{"formula": "polar orthorhombic hafnium oxide", "sg": "Pca2_1", "case": "defect pair of the O self-interstitial and Zr incorporated on the Hf sublattice, charge +1, spin 1/2, about C1 symmetry, nucleus: Hf with 7 O at 2.03 to 2.25 Å, 4.56 Å from the atom with the most spin", "xc": "HSE06", "remark": "this charge is never the stable one; the electron may be partly the host's own", "∫(ρ↑ − ρ↓) dV over the atom's Voronoi cell [electrons]": 0.002, "atomic d spin population ρ_d (PAW sphere) [electrons]": 0.001}
{"formula": "4H-SiC", "sg": "P63mc", "case": "Cl on C's site next to vanadium (V, which isn't a vacancy) on Si's site, 4H polytype, charge 0, spin 1, on the quasi-cubic site of C and the quasi-cubic site of Si, about Cs symmetry, nucleus: Si with 4 C at 1.84 to 1.93 Å, 2.7 Å from the atom with the most spin, mean of 2 alike", "xc": "PBEsol on HSE06 geometries", "∫(ρ↑ − ρ↓) dV over the atom's Voronoi cell [electrons]": 0.025}